Si0.5Ge0.5(100)-(2×1), with one Cl on each dimer atom, one impact of a neutral 15 eV Ar atom, incident along the normal, aimed at a point 0.1 Å from the highest atom, which is Cl, on a line that passes 0.10 Å from Cl 2.0 Å above the top and 0.75 Å from Ge at the top, slab at 0 K, depths below the host's highest atom, negative above it | r2SCAN molecular dynamics (remark: one trajectory, not a mean) | gain in potential energy (at 81 fs): 5.52 eV | gain in potential energy (at 123 fs): 9.64 eV | gain in potential energy (at 501 fs): 6.12 eV
hydroxylated monoclinic HfO2(001), with 7.6 bridging OH per nm², then modified (added HF: 0.9 per nm²), recoil ejection of HfF from the surface, 18.02 eV of recoil energy imparted along the outward normal to the entire HfF moiety, attached via 6 Hf–O bonds with its Hf lying 1.90 Å beneath the topmost atom, 1.06 nm² simulation cell, 0 K, single run | r2SCAN molecular dynamics (remark: may be off, as the trajectory didn't conserve energy well) | gain in potential energy (at 115.82 fs): 8.87 eV | gain in potential energy (at 140.09 fs): 9.10 eV | gain in potential energy (at 163.88 fs): 9.49 eV | gain in potential energy (at 188.2 fs): 9.76 eV | gain in potential energy (at 215.06 fs): 10.80 eV | gain in potential energy (at 243.98 fs): 10.82 eV
α-quartz SiO2(0001) with 9.7 geminal silanol groups/nm², dosed with 5.6 HF/nm², one impact of a neutral 25 eV Ar atom, incidence along the normal, b = 0.63 Å to O at height 3.1 Å above the top and b = 0.63 Å to H at height 2.6 Å above the top, aimed 0.1 Å from the highest Si atom, slab at 0 K, depths referenced to the host's highest atom, positive below, negative above | r2SCAN molecular dynamics (remark: the total energy wasn't well conserved; one trajectory, not a mean) | gain in potential energy (at 1.2 fs): 0.00 eV | gain in potential energy (at 7.1 fs): 0.17 eV | gain in potential energy (at 13 fs): 1.68 eV | gain in potential energy (at 20.4 fs): 7.01 eV | gain in potential energy (at 30.3 fs): 5.12 eV | gain in potential energy (at 41.2 fs): 8.28 eV
initially bare TiN(100), after adding 8.4 Cl per nm², one impact of a neutral 25 eV Ar atom, incident along the normal, on a line that passes 1.36 Å from Cl 2.2 Å above the top and 1.01 Å from N 0.3 Å below the top, slab at 0 K, depths below the host's highest atom, negative above it | r2SCAN molecular dynamics (remark: one trajectory, not a mean) | gain in potential energy (at 192.8 fs): 10.04 eV | gain in potential energy (at 234.9 fs): 9.41 eV